Computed values

Crystal  Case  Theory  Shortest center-to-ligand Nb-N distance [Å]  Maximum Nb–N distance (central atom to ligand) [Å]  Smallest ∠(N–Nb–N) [°]  Largest N–Nb–N bond angle [°]
gaseous Nb(NMe2)5⁺  doublet, cation of: pentakis(dimethylamido)niobium  ωB97X-D3(BJ)  1.944  2.356  80  173
gaseous Nb(NEt2)3  name: tris(diethylamido)niobium  ωB97X-D3(BJ)  1.987  2.022  112  129